Computed values

| Crystal | Space group | Case | experiment | Method | Remark | Surface energy [J/m2] |
|---|---|---|---|---|---|---|
| In3P2As | Imm2 | (010) surface, 18.9 Å film | - | DFT-LDA | doubtful: it includes the strain energy of another functional's geometry | 0.76 |
| ZrSi2 (001) surface | Cmcm | 9.1 Å film | - | DFT-LDA | doubtful: it includes the strain energy of another functional's geometry | 1.82 |
| zinc-blende CdTe | F-43m | (110) surface, 7.0 Å film | - | PBEsol+D3(BJ) | doubtful: it includes the strain energy of another functional's geometry | 0.50 |
| TiO2 (10-11) surface | P3_221 | 3.9 Å film | TiO2 (rutile, P42/mnm): mean surface energy = 2.2 J/m² (surface enthalpy) | PET-OMAD-S+D3(BJ) (machine-learned potential) | - | 0.64 |